Calculated properties

GaN, Zn–Mn complex (Zn_Ga–Mn_Ga), charge 0, spin 3/2, about Cs symmetry, nucleus: Ga with 4 N at 1.94 to 1.98 Å, 3.18 Å from the atom with the most spin, mean of 2 alike by r2SCAN on HSE06 geometries => ⁶⁹Ga nuclear quadrupole coupling eQV_zz/h 7.95 MHz, Voronoi atomic spin population ρ 0.006 electrons
hydroxylated (-111) face of monoclinic-phase HfO2 with singly coordinated OH at 2.3 nm⁻² and bridging OH at 2.3 nm⁻², band of the bend of OH bonded to two Hf (the 3rd highest in wavenumber of 3 such; one mode per cell) at the reacting site after the step O-H* + HfBr4 → O-HfBr3* + HBr, cell area 1.3 nm² by r2SCAN+rVV10 (remark: not checked against measurements; the product may have lower forms) => IR intensity per cell with the field normal to the surface 72 km/mol
low quartz (SiO2), F–Al complex (F_O–Al_Si), energetically preferred configuration in each charge state by HSE06 (remark: the supercell may bias an open shell's anisotropy; not checked against measurements) => shift of the defect formation energy on -1.5% hydrostatic volume change, q = +1, Fermi level pinned at the valence band maximum 31 meV, shift of the defect formation energy on +1.5% hydrostatic volume change, q = +1, Fermi level pinned at the valence band maximum -28 meV, change in defect formation energy at -2% biaxial strain in the (001) plane for charge state +1, with the Fermi level at the VBM 86 meV, change in defect formation energy at +2% biaxial strain in the (001) plane for charge state +1, with the Fermi level at the VBM -73 meV, E_form(ε = -1%) − E_form(ε = 0), uniaxial σ ∥ [100], q = +1, EF = EV, lowest-energy orientation -5 meV, E_form(ε = +1%) − E_form(ε = 0), uniaxial σ ∥ [100], q = +1, EF = EV, lowest-energy orientation -32 meV
monoclinic ZrO2, Sb substituting for Zr, defects of charge +1, no scattering by free electrons or holes, mean over crystal directions by HSE06 (partly with r2SCAN force constants) + T-matrix and Boltzmann transport (remark: the same calculation in r2SCAN missed its lab check on dopants that give free carriers; the defect's scattering is probably a little low; the host's anharmonic force constants fit less well than usual) => defect density required to reduce the lattice thermal conductivity by 10% at 300 K 7.8e+19 cm^-3